Computed values

Formula & Theory & Remark & Result \\
\hline
GaAs, doped with 10^19.28 cm⁻³ Be, grown at 550 °C with anion share 0.7 & our DFT code (r²SCAN) & - & decimal logarithm of the hole number density per cubic centimetre 19.28; compensating charge density (log10 of the value in cm⁻³) 12.49; supersaturation expressed as a chemical potential difference -0.359 eV \\
4H-SiC, doped with 10^20 cm⁻³ Al, grown at 2200 °C with anion share 1 and 10^−1 bar of hydrogen, annealed at 1200 °C & VASP (PBEsol) & hydrogen from H2 or its compound with the anion, whichever gives it the lower chemical potential & decimal logarithm of the hole number density per cubic centimetre 19.40; E$_{A}$ − E$_{V}$ 0.160 eV; supersaturation expressed as a chemical potential difference -0.695 eV \\
4H-SiC with aluminum doping of 10^19.5 cm⁻³ for a growth temperature of 1600 °C and an anion share of 0.7 & VASP (PBEsol) & - & decimal logarithm of the hole number density per cubic centimetre 18.75; E$_{A}$ − E$_{V}$ 0.160 eV; compensating charge density (log10 of the value in cm⁻³) 14.44; log10 of the solid solubility limit in atoms/cm³ 20.09; supersaturation expressed as a chemical potential difference -0.421 eV \\
silicon containing 10^20.5 gallium atoms per cm³ and grown at 1200 °C & VASP (PBEsol) & - & decimal logarithm of the hole number density per cubic centimetre 20.50; E$_{A}$ − E$_{V}$ 0.0362 eV; supersaturation expressed as a chemical potential difference 0.0713 eV \\
germanium grown at 900 °C under a hydrogen partial pressure of 10^−6 bar with boron and tin concentrations of 10^19.92 and 10^20 cm⁻³ respectively & VASP (PBEsol) & - & decimal logarithm of the hole number density per cubic centimetre 19.92; E$_{A}$ − E$_{V}$ 0.00685 eV; supersaturation expressed as a chemical potential difference 0.0733 eV \\
4H polytype of SiC containing 10^20.2 Al atoms/cm³ and 10^19.8 Ge atoms/cm³ as dopants after growth at 2075 °C with anion share 0.9 & HSE06 defect energies in mass action & - & decimal logarithm of the hole number density per cubic centimetre 19.22; compensating charge density (log10 of the value in cm⁻³) 17.46; supersaturation expressed as a chemical potential difference 0.0422 eV \\
GaAs grown in a hydrogen ambient (10^−1 bar, 720 °C, anion share 0.9) with Zn at a doping level of 10^19.3 cm⁻³ and given a post-growth anneal at 550 °C & our DFT code (r²SCAN) & - & decimal logarithm of the hole number density per cubic centimetre 19.30; E$_{A}$ − E$_{V}$ 0.0222 eV; compensating charge density (log10 of the value in cm⁻³) 15.81; supersaturation expressed as a chemical potential difference -0.440 eV \\
SiGe alloy (Ge content: 15%, B concentration: 10^18.4/cm³, growth: 900 °C in 10^−4 bar hydrogen, post-growth anneal: 900 °C) & VASP (PBEsol with hybrid band edges) & - & decimal logarithm of the hole number density per cubic centimetre 18.40; E$_{A}$ − E$_{V}$ 0.0244 eV; supersaturation expressed as a chemical potential difference -0.338 eV \\
as-grown diamond (C) with 10^19 cm⁻³ B doping (growth temperature 1400 °C) & VASP (PBEsol) & - & decimal logarithm of the hole number density per cubic centimetre 17.73; supersaturation expressed as a chemical potential difference -0.640 eV \\
crystal of GaAs grown at anion share 0.8 and a temperature of 700 °C, with zinc doping of 10^19.15 per cm³ & VASP (PBEsol with hybrid band edges) & - & decimal logarithm of the hole number density per cubic centimetre 19.15; E$_{A}$ − E$_{V}$ 0.0223 eV; supersaturation expressed as a chemical potential difference -0.321 eV \\
crystal of BP grown at anion share 0.8 and a temperature of 1100 °C, with beryllium doping of 10^20.35 per cm³ & VASP (PBEsol with hybrid band edges) & - & decimal logarithm of the hole number density per cubic centimetre 20.13; E$_{A}$ − E$_{V}$ 0.0792 eV; log10 of the solid solubility limit in atoms/cm³ 18.54; supersaturation expressed as a chemical potential difference 0.915 eV \\
WSe2, doped with 10^20.65 cm⁻³ Ta, grown at 1000 °C with anion share 0.6 & HSE06 defect energies with mass action & - & decimal logarithm of the hole number density per cubic centimetre 20.65; supersaturation expressed as a chemical potential difference -0.172 eV \\
CdTe grown in a hydrogen ambient (10^0 bar, 600 °C, anion share 0.1) with P at a doping level of 10^18.5 cm⁻³ and given a post-growth anneal at 375 °C & our DFT code (r²SCAN) & - & decimal logarithm of the hole number density per cubic centimetre 18.31; compensating charge density (log10 of the value in cm⁻³) 15.23; supersaturation expressed as a chemical potential difference -0.288 eV \\
crystal of GaSe grown at anion share 1 and a temperature of 900 °C, with cadmium doping of 10^17.75 per cm³ & VASP (PBEsol with hybrid band edges) & - & decimal logarithm of the hole number density per cubic centimetre 16.46; E$_{A}$ − E$_{V}$ 0.177 eV; supersaturation expressed as a chemical potential difference -0.0853 eV \\
silicon containing 10^20.4 boron atoms per cm³ and grown at 1100 °C & VASP (PBEsol) & - & decimal logarithm of the hole number density per cubic centimetre 20.40; E$_{A}$ − E$_{V}$ 0.0263 eV; compensating charge density (log10 of the value in cm⁻³) 13.15; supersaturation expressed as a chemical potential difference 0.133 eV \\
BAs–15% BP solid solution with 10^19 cm⁻³ Be doping, grown at 900 °C (anion share 0.5) & VASP (PBEsol) & - & decimal logarithm of the hole number density per cubic centimetre 19.00; log10 of the solid solubility limit in atoms/cm³ 19.77; supersaturation expressed as a chemical potential difference -0.333 eV \\
10^19.5 cm⁻³ Ga-doped Si–20 at.% Ge grown at a temperature of 600 °C & HSE (25% exact exchange in Si, 33% in Ge) defect energies with mass action & - & decimal logarithm of the hole number density per cubic centimetre 19.50; supersaturation expressed as a chemical potential difference 0.163 eV \\
Si, doped with 10^20.3 cm⁻³ B, grown at 1200 °C & HSE (25% exact exchange in Si, 33% in Ge) defect energies in mass action & - & decimal logarithm of the hole number density per cubic centimetre 20.30; supersaturation expressed as a chemical potential difference 0.357 eV \\
crystal of CuI grown at anion share 0.6 and a temperature of 350 °C, with zinc doping of 10^18.5 per cm³ & VASP (PBEsol with hybrid band edges) & - & decimal logarithm of the hole number density per cubic centimetre 18.92; E$_{A}$ − E$_{V}$ 0.150 eV \\
Ge, doped with 10^20.15 cm⁻³ Ga, grown at 600 °C with 10^−1 bar of hydrogen, annealed at 300 °C & VASP (PBEsol with hybrid band edges) & - & decimal logarithm of the hole number density per cubic centimetre 20.15; compensating charge density (log10 of the value in cm⁻³) 12.61; supersaturation expressed as a chemical potential difference -0.139 eV \\
350 °C-annealed GaSb with an AlSb content of 40% and germanium doping of 10^20.05 cm⁻³ (growth conditions: 700 °C, anion share 0, 10^−3 bar hydrogen) & HSE (33% exact exchange) defect energies in mass action & - & decimal logarithm of the hole number density per cubic centimetre 20.04; log10 of the solid solubility limit in atoms/cm³ 20.11; supersaturation expressed as a chemical potential difference -0.0257 eV \\
BAs with 40% BP, doped with 10^19.7 cm⁻³ Be, grown at 900 °C with anion share 0.2 and 10^0 bar of hydrogen & VASP (PBEsol) & - & decimal logarithm of the hole number density per cubic centimetre 19.70; E$_{A}$ − E$_{V}$ 0.0556 eV; log10 of the solid solubility limit in atoms/cm³ 19.66; supersaturation expressed as a chemical potential difference 0.0183 eV \\
ZnSe grown in a hydrogen ambient (10^0 bar, 800 °C, anion share 0) with N at a doping level of 10^18 cm⁻³ and given a post-growth anneal at 600 °C & VASP (PBEsol) & - & decimal logarithm of the hole number density per cubic centimetre 17.76; E$_{A}$ − E$_{V}$ 0.0820 eV; supersaturation expressed as a chemical potential difference -0.280 eV \\
10^20 cm⁻³ Ga-doped Si–18 at.% Ge grown at a temperature of 800 °C & VASP (PBEsol with hybrid band edges) & - & decimal logarithm of the hole number density per cubic centimetre 20.00; log10 of the solid solubility limit in atoms/cm³ 19.54; supersaturation expressed as a chemical potential difference 0.207 eV \\
crystal of GaSb grown at anion share 1 and a temperature of 700 °C, with zinc doping of 10^19 per cm³ & HSE (33% exact exchange) defect energies in mass action & - & decimal logarithm of the hole number density per cubic centimetre 19.00; supersaturation expressed as a chemical potential difference -0.783 eV \\
crystal of MoTe$_{2}$ grown at anion share 0.4 and a temperature of 800 °C, with niobium doping of 10^20.46 per cm³ & our DFT code (r²SCAN) & - & decimal logarithm of the hole number density per cubic centimetre 20.46; E$_{A}$ − E$_{V}$ 0.0649 eV; log10 of the solid solubility limit in atoms/cm³ 21.07; supersaturation expressed as a chemical potential difference -0.282 eV \\
SnSe co-doped with 10^18.63 cm⁻³ Na and 10^19.4 cm⁻³ Ge and grown at 300 °C with an anion share of 1 & VASP (PBEsol with hybrid band edges) & - & decimal logarithm of the hole number density per cubic centimetre 18.64; E$_{A}$ − E$_{V}$ 0.00163 eV; supersaturation expressed as a chemical potential difference -0.124 eV \\
WS2, doped with 10^20.5 cm⁻³ Ta, grown at 950 °C with anion share 0.7 and 10^−3.5 bar of hydrogen, annealed at 425 °C & VASP (PBEsol) & hydrogen from H2 or its compound with the anion, whichever gives it the lower chemical potential & decimal logarithm of the hole number density per cubic centimetre 20.50; supersaturation expressed as a chemical potential difference -0.288 eV \\
CuGaO$_{2}$ containing 10^20.7 Mg atoms/cm³, grown at 800 °C, anion richness 1 (0 = anion-poor, 1 = anion-rich) and copper share 1 & our DFT code (r²SCAN) & - & decimal logarithm of the hole number density per cubic centimetre 19.69; E$_{A}$ − E$_{V}$ 0.452 eV; compensating charge density (log10 of the value in cm⁻³) 14.37 \\
CuI with 10% CuBr, doped with 10^15 cm⁻³ Li, grown at 180 °C with anion share 0.72 & VASP (PBEsol with hybrid band edges) & - & decimal logarithm of the hole number density per cubic centimetre 18.36; E$_{A}$ − E$_{V}$ 0.159 eV \\
SnS grown in a hydrogen ambient (10^−2.5 bar, 700 °C, anion share 1) with Tl at a doping level of 10^20.4 cm⁻³ and given a post-growth anneal at 275 °C & VASP (PBEsol) & hydrogen from H2 or its compound with the anion, whichever gives it the lower chemical potential & decimal logarithm of the hole number density per cubic centimetre 20.44; compensating charge density (log10 of the value in cm⁻³) 15.84; supersaturation expressed as a chemical potential difference -0.259 eV \\
crystal of AlSb grown at anion share 0.8 and a temperature of 900 °C, with zinc doping of 10^19.95 per cm³ & VASP (PBEsol) & - & decimal logarithm of the hole number density per cubic centimetre 19.95; E$_{A}$ − E$_{V}$ 0.0303 eV; supersaturation expressed as a chemical potential difference -0.417 eV \\